r2SCAN meta-GGA run on Co substitution for Al at the (112)[1-10] symmetric tilt GB in CuAl2 (θ phase), areal solute density 1/0.83 nm⁻² (remark: not checked against measurements; a lower, rearranged form isn't counted; the fracture surfaces are metastable) finished: FS segregation energy of the solute from a substitutional site in bulk CuAl2, solute remaining at the site exposed by cleavage (negative = bound) = -0.31 eV
r2SCAN meta-GGA run on substitutional Zn on the Al site at the coincidence-site interface of Al-terminated θ-CuAl2(001) and TiN(001), areal solute density 1/0.72 nm⁻², commensurate 1:4 surface cells, θ = 0°, ε(TiN) = 0.3%, 0.3% (remark: not checked against measurements; an idealized interface, with no sites tried inside the TiN) finished: bulk-to-surface segregation energy (substitutional in CuAl2 to the TiN fracture face, negative when the surface is preferred) = 1.65 eV